First-principles data

ZnIrCa4 [C2/c] was studied in r²SCAN, where its bulk modulus equals 30 GPa.
La7Mo7O30 [R-3] was studied in r²SCAN+U, where its bulk modulus equals 115 GPa.
Within r²SCAN, NiHf3 [Cmcm] is found to have a resistivity times mean free path along worst axis of 21.8 ×10⁻¹⁶ Ω m².
Within r²SCAN+rVV10, HgKAsCl6 [P312] is found to have a formation energy of -1.1 eV per atom.